First-principles data

[r2SCAN] Fe7Pt (space group Im-3m), (310) slab: surface energy = 2.50 J/m²
[r2SCAN] Sc4FeAl3 (space group Im-3m): largest atomic moment = 2.23 μB, magnetisation = 0.04 T, size of the spin polarisation at Fermi level = 50 %, lead of parallel spins over the best other order = 22 meV per magnetic atom
[r2SCAN+U] Lu16Cu15MnO48 (space group P1): density = 8.79 g/cm³, energy above competing phases = 75 meV/atom
[r2SCAN+rVV10] SrY2O2 (space group I4/mmm) (remark: the magnetic order is undecided): largest atomic moment = 0.12 μB, magnetisation = 0.02 T, size of the spin polarisation at Fermi level = 10 %
[r2SCAN] Hf3GaC2 (space group P63/mmc): bulk modulus = 170 GPa
[r2SCAN] YThN2 (space group P4/mmm): formation energy = -1.82 eV per atom
[r2SCAN+rVV10] Cu2HgGeSeS3 (space group Cm), (110) surface (remark: about 0.3 eV more on a face of like energy; a learned potential puts a cut that couldn't be used 0.10 J/m² lower): semilocal electron affinity = 4.70 eV, semilocal ionisation energy = 4.94 eV
[r2SCAN] Ti4MoCo (space group Cmmm), (100) slab: surface energy = 2.04 J/m²
[PBEsol] Ba15Sn8MoTe24 (space group P1): largest atomic moment = 2.06 μB, magnetisation = 0.02 T, size of the spin polarisation at Fermi level = 52 %, lead of parallel spins over the best other order = 6 meV per magnetic atom
[RPBE] ScNiIn (space group Pmma), (311) surface, slab: large: adsorption energy of H by RPBE = -0.737 eV
[r2SCAN] Sc3MgAg4 (space group R-3m), (11-20) slab: surface energy = 1.19 J/m²
[HSE06] CaLaFeSnO6 (space group Pc): calculated least direct gap = 3.54 eV, density = 6.04 g/cm³, energy above competing phases = 28 meV/atom